RuIr2NiAl4(110) slab [P4mm, tetragonal], 10.5 Å film by r2SCAN → work function 4.9 eV
Ti4InSbN2 [P-6m2, hexagonal] by PBEsol → elastic constant C33 253.2 GPa, elastic constant C44 92.84 GPa, Poisson's ratio (Hill average) 0.300, longitudinal speed of sound in a polycrystal 6.019 km/s, transverse speed of sound in a polycrystal 3.219 km/s, elastic Debye temperature 442.2 K
Mn3B4 [Immm, orthorhombic] by PBEsol → density of states within about 0.2 eV of the Fermi level 0.627 states/eV per atom, spin polarisation near the Fermi level 18.02 %, largest spin moment on one atom 1.572 μB [observed: ordered moment 2.92 μB (powder, for Mn, Mn at 2(c) site, neutron diffraction)]
Hf2WSi2(101) slab [P4/mbm, tetragonal], 13.0 Å film by r2SCAN → density of states within about 0.2 eV of the Fermi level 0.420 states/eV per atom